DFT results

Q: What does r2SCAN meta-GGA give for Vac(Si)^0 (4-fold site) in Zr3Ni2Si4 (space group C2/m, monoclinic) (27-atom cell)?
A: The electronic DOS in a window of about ±0.4 eV centered on the Fermi energy is 0.458 states/eV per atom.